compound  space group  method  mean free path of electrons at 300 K in r2SCAN, with any correction for spin-orbit coupling [nm]  phonon-limited resistivity at 300 K in r2SCAN, with any correction for spin-orbit coupling [μΩ cm]
S7Sc5  C2/m, #12  phonons alone in r2SCAN, at 300 K  6.9  82.41